DFT results

HfO₆PrSb (space group P312) by Miller's rule for second-harmonic generation (r2SCAN's χ⁽²⁾, scaled to HSE06's gap) -> effective nonlinear coefficient d_eff at 1064 nm in the optimum phase-matching direction 0.51 pm/V